Computed values

| Crystal | Space group | Theory | Result |
|---|---|---|---|
| Co$_{13}$Pt$_3$ | P-6m2, no. 187 | r²SCAN | average on-site IFC (Co) 132 N/m; average on-site IFC (Pt) 216 N/m |
| CrGa$_4$ | Im-3m, no. 229 | r²SCAN | average on-site IFC (Cr) 326 N/m; average on-site IFC (Ga) 119 N/m |